{"compound": "a-InGaZnO4 (cooling rate 3 K/ps)", "system": "O atom (bonded to 1 In, 1 Ga and 1 Zn; 3.33 Å from the defect) at interstitial H (charge -1; as H on metal; nearest metals In at 1.8 Å, Zn at 2.5 Å, Ga at 2.9 Å, In at 3.1 Å and Ga at 3.1 Å)", "method": "HSE06 on r²SCAN geometries", "remark": "such values missed their lab check; a learned potential made the glass; usually not the lowest form at this charge; includes a lasting rearrangement of the glass", "nuclear quadrupole coupling constant C_Q of ¹⁷O [MHz]": 5.33}
{"compound": "Si2CN4", "space_group": "Aea2, orthorhombic", "system": "point defect Ru_{C}", "method": "r²SCAN", "Bader charge of the Ru atom in charge state +2 [e]": 1.47, "Bader charge of the Ru atom in charge state +1 [e]": 1.38, "Bader charge of the Ru atom in charge state -1 [e]": 1.21, "Bader charge of the Ru atom in charge state -3 [e]": 1.10, "Bader charge of the Ru atom in charge state -4 [e]": 0.99}
{"compound": "a single Fe adatom on monolayer 1T-HfS2", "method": "r²SCAN+rVV10", "remark": "this method missed its lab check on barriers; may depend on the cell and k-mesh; assumes that the spin changes freely along the path", "adatom migration barrier for hopping in the most favorable direction [eV]": 1.168}
{"compound": "β-Si3N4", "space_group": "P63/m", "system": "Re on Si's site, charge +1, spin 1, about Cs symmetry, nucleus: N with 2 Si at 1.73 to 1.74 Å and 1 Re at 1.90 Å, 1.9 Å from the atom with the most spin, mean of 2 alike", "method": "PBEsol on HSE06 geometries", "isotropic part of the nitrogen-14 hyperfine tensor [MHz]": -1.01, "¹⁴N anisotropic hyperfine constant b (A∥ = a + 2b) [MHz]": 2.85, "e²Qq/h (¹⁴N) [MHz]": -1.46, "Voronoi atomic spin population ρ [electrons]": 0.160}
{"compound": "substitutional Ni–S vacancy complex, with Ni at the Mo site, in freestanding monolayer 2H-MoS2", "method": "HSE06", "remark": "a hybrid suits the metal reservoir poorly; a lower bound, as the guest's own compounds aren't counted; not checked against measurements", "neutral defect formation energy (Mo-rich, Ni from fcc Ni) [eV]": 4.26, "neutral defect formation energy (S-rich, Ni from fcc Ni) [eV]": 2.80}
{"compound": "4H-SiC", "space_group": "P63mc", "system": "interstitial Rh, 4H polytype, charge +2, spin 1/2, about Cs symmetry, nucleus: Si with 4 C at 1.87 to 1.89 Å, 3.74 Å from the atom with the most spin", "method": "HSE06", "remark": "the isotropic part lacks core polarization", "A_iso(²⁹Si) [MHz]": -19.2, "anisotropic part b of the silicon-29 hyperfine interaction (where A∥ = a + 2b) [MHz]": -2.09}
{"compound": "rs-AlN with 12.5 cation% Mg and 12.5 cation% Ge", "system": "stress-free, one quasi-random Al36Mg6Ge6N48 cell", "method": "r²SCAN+rVV10", "remark": "this method missed its lab check", "E − E_wz [meV per formula unit]": 317.0}
{"compound": "second transition state in the aqueous cleavage of the Ge-O bond of Ge(GeH3)2(OH)-OGeH3 (a cluster model of germanium's native oxide) by H2O2 (keeping its O-O bond)", "system": "3 further explicit waters, etchant at 1 mol/L, associative path; at this point: H transfer", "method": "ωB97M-V/SMD//B3LYP-D4", "bond order (Wiberg) of the Ge–O linkage to the departing fragment": 0.56, "IAO atomic charge at the Ge centre [e]": 0.89, "net atomic charge of the leaving O from IAO population analysis [e]": -0.94}
{"compound": "bare α-quartz SiO2(0001) reconstructed into surface Si–O–Si bridges", "system": "etch step (*O)2SiF2 + HF(g) + H2O(g) → (*O)SiF3 + *OH + H2O(g) (HF breaking the Si-O back bond, with H2O as the proton's relay; once the site has reacted with 2 HF), 1.44 nm² cell", "method": "HSE06-D3(BJ)//r²SCAN+rVV10 with a ωB97M-V cluster correction", "remark": "not checked against measurements", "pre-reaction coadsorption energy of the two molecules (negative values indicate binding) [eV]": -0.79, "energy of the separated products relative to the separated reactants [eV]": -0.27, "reaction energy before product desorption (relative to isolated reactants) [eV]": -0.84}
{"compound": "diamond-cubic Ge", "system": "Ga_{Ge}-N_{Ge} pair, at the measured lattice, charge -1, spin 1/2, about C3v symmetry, nucleus: Ge with 4 Ge at 2.45 to 2.47 Å, 6.36 Å from the atom with the most spin, mean of 6 alike", "method": "HSE06", "remark": "the cell is far too small for this state; sensitive to the k-mesh; the isotropic part lacks core polarization", "germanium-73 hyperfine tensor eigenvalue closest to zero [MHz]": -16.1, "principal HFCC A(⁷³Ge), intermediate in magnitude [MHz]": -16.4, "principal component of A(⁷³Ge) with the largest absolute value [MHz]": -17.5}
{"compound": "reaction of H3O⁺(aq) with the Al2O3 model cluster AlCl2(H2O)-OAl(OH)2(H2O) that hydrolyzes the Al–O bond", "system": "3 further explicit waters, etchant at 1 mol/L, hydrolysis", "method": "r²SCAN-D4/SMD//B3LYP-D4", "remark": "this method missed its lab check; the change with temperature is unreliable; the metal has fewer neighbors than in many solids, so may react far more easily than its film; the metal may hold too few waters; ωB97M-V's barriers on metals are below measured ones; forms with a further bridge, which can be much lower, were left out", "per-bond log10 TST rate (rate in s⁻¹) for 1 M etchant at T = 80 °C": 8.3, "per-bond log10 TST rate (rate in s⁻¹) for 1 M etchant at T = 160 °C": 9.3}
{"compound": "Ga vacancy near the HfO2/GaN(0001) interface", "system": "1.6 Å into the GaN from interface 2, the N face, (000-1), of GaN against HfO2, at a site bonded to 4 N", "method": "HSE06", "remark": "one site in one model; a metastable level; includes a wider rearrangement of the stack; not converged with the cell's size; this method missed its lab check", "E_C − E_t (-2/-3, GaN) [eV]": 1.67, "trap energy E_T − E_V for the -2/-3 transition, with respect to the a-HfO2 valence band [eV]": 2.21, "conduction band minimum of amorphous HfO2 minus the (-2/-3) charge transition level [eV]": 3.35}
{"compound": "zb-ZnS(110) with 1 ML H2S (one per top Zn), a third of the H2S dissociated to SH + H", "system": "etch step *Zn + *SH + HF(g) + HF(g) → *Zn-F + HF(g) + H2S(g) (HF turning SH into H2S, with a second HF as the proton's relay), 1.22 nm² cell", "method": "r²SCAN+rVV10", "remark": "the reference surface relaxed to a lower form", "ZPE correction to the co-adsorption energy of the two molecules in the pre-reaction state [eV]": 0.14}
{"compound": "(0001) face of ruthenium with 25% of its hcp hollows filled by oxygen in a 2×2 superstructure", "system": "surface Ru atom (bonded to 9 Ru, and to N of the adsorbate; 1.2 Å below the adsorbate-free surface's top heavy atom) beside intact adsorbed NH, coverage 0.99 per nm²", "method": "r²SCAN on r²SCAN+rVV10 geometries", "ground-state Bader charge of Ru [e]": 0.20, "Bader charge on Ru in the core-hole state, including the charge of the hole [e]": -0.11}
{"compound": "c-BN", "system": "V_{B}-H_{i} pair, charge +1, spin 3/2, about C3v symmetry, nucleus: B with 4 N at 1.55 to 1.56 Å, 3.12 Å from the atom with the most spin, mean of 3 alike", "method": "r²SCAN on HSE06 geometries", "remark": "a state with opposed spins is lower; not HSE06's ground state; in a test radical the isotropic part was over 25% off the all-electron value", "isotropic ¹¹B hyperfine coupling constant [MHz]": -1.30, "¹¹B anisotropic hyperfine constant b (A∥ = a + 2b) [MHz]": 0.44}
{"compound": "short-circuited TaC(111)/wz-Ga0.67Sc0.33N(0001)/TaC(111) heterostructure with each electrode terminated by its Ta plane", "system": "8 cation planes thick, ordered alloy with zigzag chains of the rarer cation, rock-salt TaC strained to fit the film, abrupt single-domain model", "method": "r²SCAN+rVV10", "remark": "not checked against measurements", "bulk-normalized out-of-plane polarization at the film's midplane [%]": 98}
{"compound": "SiHCl3* → SiHCl2* + Cl* on Co-precovered, Si-terminated CoSi2(111) (5.4 Co/nm²)", "system": "1.12 nm² cell", "method": "RPBE//rev-vdW-DF2", "remark": "the program warned about an electronic state; DFT didn't follow the whole path; it binds differently on the clean surface", "transition-state energy relative to that on the clean surface, both referenced to the gas phase [eV]": -1.13}
{"compound": "bare monoclinic HfO2(-111)", "system": "Ti atom (in C9H21O3Ti; bonded to 3 O, and to 2 O of the surface) of the adsorbed product of the step Ti(OiPr)4 → Ti(OiPr)3* + OiPr*, coverage 0.76 per nm²", "method": "r²SCAN+rVV10", "remark": "the product may have lower forms", "shortest Ti–O bond length [angstrom]": 1.78, "longest Ti–O bond [angstrom]": 1.96, "shortest Ti–O_surf bond distance [angstrom]": 1.84, "max. Ti-O bond length (adsorbate-substrate) [angstrom]": 2.14, "vertical distance above the highest heavy atom of the adsorbate-free surface [angstrom]": 1.0}
{"compound": "N solute at the fcc Ir Σ5 (001) twist boundary", "system": "interstitial, 2.71 solute atoms per nm²", "method": "r²SCAN + Landauer transport", "remark": "this method missed its lab check on pure metals' clean boundaries; may not be converged", "solute-induced increase in specific grain boundary resistance [fΩ m²]": -0.034, "resistance-area product [fΩ m²]": 0.570, "average probability of electron reflection [%]": 53.6, "areal Landauer conductance [×10¹⁵ S/m²]": 0.9400}
{"compound": "uncoated rutile-phase TiO2(110)", "system": "ordered monolayer of the alcohol C8H18O (R-OH → RO* + H*, R = octyl, H* on a surface anion), 3.49 molecules per nm², 2 per cell", "method": "rev-vdW-DF2", "remark": "not checked against measurements; sensitive to the slab's thickness; protons moved, so the layer isn't quite the equation's product", "grafting energy per molecule from the vapour onto the ungrafted surface (favourable when negative) [eV]": -1.79, "ΔE_rxn per unit area (vs uncoated surface + gas, negative if exothermic) [eV/nm²]": -6.2}
{"compound": "In-adatom-stabilized clean InN(0001)-(2×2) surface", "system": "reaction B(C2H5)3(g) → B(C2H5)2* + C2H5* (dissociative adsorption; B(C2H5)2 goes to the In adatom and C2H5 to the In rest atom) at an adatom and the nearest rest atom (bare In and bare In), 1.30 nm² cell", "method": "HSE06-D3(BJ)//r²SCAN+rVV10", "remark": "r2SCAN+rVV10 missed its lab check on barriers; its electronic state is in doubt; the path was followed in a higher electronic state; the surface has already gained unpaired spins", "activation barrier relative to the adsorbed state [eV]": 1.08, "effective energy barrier (largest climb from any state to any later state on the path) [eV]": 1.08}
{"compound": "antipolar orthorhombic (Pbca) HfO2 doped with 12.5 cat.% La, charge-compensated by oxygen vacancies on 3.12% of the O sites", "system": "clamped to the polar phase's (111) plane at 0% biaxial strain, in its own lowest orientation, one quasi-random Hf28La4O62 cell", "method": "PBEsol", "remark": "not checked against measurements", "relative energy (polar Pca2_1 film = 0) [meV per formula unit]": -1.4}
{"compound": "gas-phase protolysis Hf(N(CH3)2)3Cp + HI → Hf(N(CH3)2)2CpI + HN(CH3)2", "method": "PW6B95-D3(BJ)//ωB97X-D3(BJ)", "remark": "the same calculation in ωB97M-V missed its lab check on transition metals' reaction enthalpies", "enthalpy of reaction at 298 K [kJ mol⁻¹]": -114.4}
{"compound": "NiCl2* → NiCl* + Cl* on H-precovered, Si-terminated NiSi2(111) (7.8 H/nm²)", "system": "1.15 nm² cell", "method": "rev-vdW-DF2", "remark": "this method missed its lab check on clean surfaces' barriers; the layer rearranges into a higher form than its reference, and a lower one may exist; it may split as it lands", "transition-state energy relative to the adsorbed reactant [eV]": 0.42}